Computed values

| formula | case | functional | remark | E(solute at its most stable site on either fracture surface) − E(solute on a substitutional site in bulk Ru) [eV] |
|---|---|---|---|---|
| Ni impurity at the (11$\bar{2}$3) symmetric tilt boundary with [1$\bar{1}$00] tilt axis in hexagonal close-packed Ru | 1 solute atom per 0.83 nm² | DFT-r2SCAN | not checked against measurements; the host has moments that may be an artifact | -0.89 |